Calculations on an interstitial Co atom (Co_i) in α-aluminium oxide (q = -1) with r2SCAN (remark: such values missed their lab check, which had only other elements) yield an initial-state ΔBE(Al 2p) vs. defect-free crystal (single atom at r = 3.2 Å from defect center) of -0.39 eV, an initial-state ΔBE(Al 2p) vs. defect-free crystal (single atom at r = 3.4 Å from defect center) of -0.67 eV and an initial-state ΔBE(Al 2p) vs. defect-free crystal (single atom at r = 4.4 Å from defect center) of -0.80 eV.

Calculations on an interstitial H atom next to an Al vacancy defect (H_i–v_Al) in rhombohedral lanthanum aluminum oxide (q = -2) with r2SCAN (remark: such values missed their lab check, which had only other elements) yield an initial-state ΔBE(Al 2p) vs. defect-free crystal (single atom at r = 4.3 Å from defect center) of -0.47 eV.

With r2SCAN, we obtain for a N interstitial next to Ga replacing Al (N_i–Ga_Al) in AlN (aluminum nitride) (q = -3) (remark: such values missed their lab check, which had only other elements) an average initial-state Al 2p core-level shift (CLS, binding-energy scale) from pristine bulk for 2 atoms in the shell 2.1 Å from the defect center, lower in value of the shell's 2 environments of -1.84 eV, an average initial-state Al 2p core-level shift (CLS, binding-energy scale) from pristine bulk for 2 atoms in the shell 2.1 Å from the defect center, higher in value of the shell's 2 environments of -1.46 eV, an initial-state ΔBE(Al 2p) vs. defect-free crystal (single atom at r = 3.1 Å from defect center) of -1.77 eV and an initial-state ΔBE(Al 2p) vs. defect-free crystal (single atom at r = 4.4 Å from defect center) of -0.95 eV.